First-principles data

We ran rVV10 on an ultrathin sheet of monoclinic Hf2 S3 Se3 V1 (Cm) (2-layer stack) and found that its work function is 5.80 eV.

When the (110) face of orthorhombic Ag7 Al3 (Pmm2) (slab thickness = 7.1 Å) is calculated with DFT (LDA), the work function is 4.66 eV.

We ran r2SCAN+SOC on the (101) face of tetragonal Sb1 Sc2 (P4/nmm) (slab thickness = 3.7 Å) and found that its work function is 2.30 eV.

When the (110) surface of Ti3RuZn2 (P4/mmm) (10.9 Å film) is calculated with DFT-PBEsol, the work function is 4.44 eV.

When the (11-20) face of rhombohedral In1 Sb1 Se2 (R-3m) (slab thickness = 10.4 Å) is calculated with HSEsol, the work function is 4.23 eV.

When a (100) film of V5Mo2 (about 9 Å thick ({332} on the underlying cubic axes), with Nb for the outermost V) is calculated with DFT-HSE06, the work function is 3.49 eV.

When the (11-20) surface of TiAuAl (P63/mmc) (4.4 Å film) is calculated with MGGAC, the work function is 4.68 eV.

We ran DFT-HSE06 on the (100) face of monoclinic As1 Sc5 Te5 (C2/m) (slab thickness = 6.0 Å) and found that its work function is 3.99 eV.

We ran DFT-PBEsol on the (11-20) face of rhombohedral Ag1 Bi1 Sn1 (R-3m) (slab thickness = 9.0 Å) and found that its work function is 4.34 eV.

We ran DFT-PBEsol on the (001) face of monoclinic Cu1 In2 Sb2 (P21/c) (slab thickness = 8.4 Å) and found that its work function is 4.18 eV.

When the (110) face of cubic Ir2 Zn1 Zr1 (Fm-3m) (slab thickness = 8.9 Å) is calculated with r2SCAN-L, the work function is 4.28 eV.

When the (110) face of tetragonal Mn1 Nb2 Ta2 (I4/mmm) (slab thickness = 8.9 Å) is calculated with DFT-r2SCAN, the work function is 4.54 eV.

We ran DFT-PBEsol on the (100) face of orthorhombic Al1 La2 Ru2 (Immm) (slab thickness = 4.0 Å) and found that its work function is 2.90 eV.

We ran DFT-HSE06 on the (110) face of tetragonal Pd4 Pt5 Rh1 (P4/mmm) (slab thickness = 7.8 Å) and found that its work function is 5.33 eV.

We ran DFT-HSE06 on the (110) face of cubic Mn1 Mo1 Nb1 Ta1 (F-43m) (slab thickness = 11.0 Å) and found that its work function is 4.63 eV.

We ran HLE17 on the (11-20) face of trigonal Ag3 Au3 In2 (P3m1) (slab thickness = 7.4 Å) and found that its work function is 4.74 eV.

We ran DFT-r2SCAN on a (100)-oriented film of Ge1 O1 Sc1 (about 7 Å thick, orientation given in the ordered crystal's axes, with lanthanum in place of the outermost scandium) (remark: doubtful) and found that its work function is 2.26 eV.

We ran HSEsol on an ultrathin sheet of monoclinic Ir1 Ni1 Se4 (C2/m) (2-layer stack) and found that its work function is 5.68 eV.

We ran DFT-PBEsol on the (11-20) face of rhombohedral Co1 Cu2 Ni1 (R-3m) (slab thickness = 4.9 Å) and found that its work function is 4.55 eV.

We ran DFT-PBEsol on the (010) face of orthorhombic Al1 In2 Ir2 Ni1 Ti3 (Amm2) (slab thickness = 6.3 Å) and found that its work function is 4.51 eV.

When the (100) face of tetragonal In1 Pt1 Rh2 (I4/mmm) (slab thickness = 8.0 Å) is calculated with MS-B86bl, the work function is 4.77 eV.

When a (10-10)-oriented film of In2 Rh1 (approx. thickness 13 Å, Al instead of the outermost In) is calculated with DFT-r2SCAN, the work function is 4.40 eV.

We ran DFT-HSE06 on the (11-20) face of hexagonal O1 Sc2 Zr1 (P63/mmc) (slab thickness = 6.3 Å) and found that its work function is 3.29 eV.

We ran r2SCAN+SOC on the (10-10) face of hexagonal C8 La1 (P6/mmm) (slab thickness = 8.6 Å) and found that its work function is 1.63 eV.